Relaxed structures from a DFT study of the reaction CH3OH* → CH3* + OH* on Ir(111) precovered with 7.8 Cl per nm²

They can include metastable forms and reference structures, such as a clean host or a free molecule. Learned potentials proposed many of the starting structures, and made any amorphous part.

A slab (Cl8Ir96), relaxed in rev-vdW-DF2 with the first 64 atoms held:
104
Lattice="10.9144 0 0 -5.4572 9.4522 0 0 0 27.5" pbc="T T F"
Ir 1.364 0.788 6
Ir 4.093 0.788 6
Ir 6.822 0.788 6
Ir 9.55 0.788 6
Ir 0 3.151 6
Ir 2.729 3.151 6
Ir 5.457 3.151 6
Ir 8.186 3.151 6
Ir -1.364 5.514 6
Ir 1.364 5.514 6
Ir 4.093 5.514 6
Ir 6.822 5.514 6
Ir -2.729 7.877 6
Ir 0 7.877 6
Ir 2.729 7.877 6
Ir 5.457 7.877 6
Ir 0 0 8.228
Ir 2.729 0 8.228
Ir 5.457 0 8.228
Ir 8.186 0 8.228
Ir -1.364 2.363 8.228
Ir 1.364 2.363 8.228
Ir 4.093 2.363 8.228
Ir 6.822 2.363 8.228
Ir -2.729 4.726 8.228
Ir 0 4.726 8.228
Ir 2.729 4.726 8.228
Ir 5.457 4.726 8.228
Ir -4.093 7.089 8.228
Ir -1.364 7.089 8.228
Ir 1.364 7.089 8.228
Ir 4.093 7.089 8.228
Ir 0 1.575 10.456
Ir 2.729 1.575 10.456
Ir 5.457 1.575 10.456
Ir 8.186 1.575 10.456
Ir -1.364 3.938 10.456
Ir 1.364 3.938 10.456
Ir 4.093 3.938 10.456
Ir 6.822 3.938 10.456
Ir -2.729 6.301 10.456
Ir 0 6.301 10.456
Ir 2.729 6.301 10.456
Ir 5.457 6.301 10.456
Ir -4.093 8.665 10.456
Ir -1.364 8.665 10.456
Ir 1.364 8.665 10.456
Ir 4.093 8.665 10.456
Ir 1.364 0.788 12.684
Ir 4.093 0.788 12.684
Ir 6.822 0.788 12.684
Ir 9.55 0.788 12.684
Ir 0 3.151 12.684
Ir 2.729 3.151 12.684
Ir 5.457 3.151 12.684
Ir 8.186 3.151 12.684
Ir -1.364 5.514 12.684
Ir 1.364 5.514 12.684
Ir 4.093 5.514 12.684
Ir 6.822 5.514 12.684
Ir -2.729 7.877 12.684
Ir 0 7.877 12.684
Ir 2.729 7.877 12.684
Ir 5.457 7.877 12.684
Ir 6.82 2.335 14.943
Ir -1.355 2.36 14.881
Ir 4.095 2.376 14.911
Ir -2.727 4.727 14.887
Ir -0.003 4.705 14.946
Ir 2.717 4.711 14.901
Ir 5.478 4.713 14.907
Ir -1.358 7.09 14.859
Ir 1.377 7.069 14.943
Ir 4.096 7.099 14.905
Ir 6.811 7.079 14.938
Ir -5.439 9.446 14.896
Ir -2.725 9.446 14.925
Ir 0.002 9.442 14.923
Ir 2.719 9.442 14.892
Ir 1.368 2.348 14.965
Ir 8.164 1.543 17.047
Ir -1.354 8.623 17.043
Ir 0.029 1.573 17.078
Ir 2.748 1.581 17.109
Ir 5.46 1.582 17.114
Ir -1.379 3.937 17.092
Ir 4.109 3.928 17.058
Ir 6.84 3.935 17.101
Ir -2.722 6.306 17.054
Ir 0.008 6.284 17.078
Ir 2.719 6.302 17.073
Ir 5.484 6.301 17.081
Ir -4.082 8.649 17.146
Ir 4.102 8.631 17.06
Ir 1.356 3.924 17.159
Ir 1.373 8.646 17.155
Cl 9.579 0.791 18.954
Cl 4.142 5.532 19.005
Cl -1.318 6.976 19.019
Cl 4.115 1.469 19.139
Cl 8.125 3.861 19.157
Cl 1.209 3.872 19.471
Cl -4.107 8.566 19.468
Cl 1.435 8.574 19.476
